ordered In₀.₅Ga₀.₅S (space group #31) was studied in TM, where its CBM effective mass equals 0.50 m₀. HfAg₂SeTe₂ (space group #36) was studied in hybrid DFT (HSE06), where its ΔHf equals -0.61 eV per atom. Within DFT-PBEsol, AlB₃N₄ (space group #115) (biaxially strained by +1.2% in the (001) plane) is found to have a strain energy per atom of 4.045 meV per atom and a half-trace of the in-plane stress tensor (compression negative) of 7.777 GPa. ordered Ga₀.₂₅Al₀.₇₅N (space group #160) was studied in DFT (r2SCAN), where its lowest zone-center optical phonon frequency (negative if imaginary) equals 130.8 cm-1, its mean κ_lat (T = 300 K) equals 133.2 W/m-K, its basal-plane (⊥ c) lattice thermal conductivity at room temperature equals 169.3 W/m-K and its isotopically pure lattice thermal conductivity κ_pure at room temperature, averaged over x, y and z equals 139.4 W/m-K. Within DFT (r2SCAN), Y2OSeF2 (space group R-3m) is found to have a calculated band gap of 3.03 eV. Within DFT (r2SCAN), potassium diiodoaurate(I) (space group #12) is found to have a maximum zone-centre vibrational frequency of the computational cell of 201.1 cm-1. Within DFT (r2SCAN), SnCdNa₂S₄ (space group #82) (+2.25% shear, axes [110] and [001]) is found to have a calculated lowest direct band-gap energy E_dir of 2.440 eV. Si₂CSn (space group #42) (biaxially strained by -1.5% in the (010) plane) was studied in DFT-PBEsol, where its strain energy per atom equals 5.553 meV per atom and its half-trace of the in-plane stress tensor (compression negative) equals -3.268 GPa.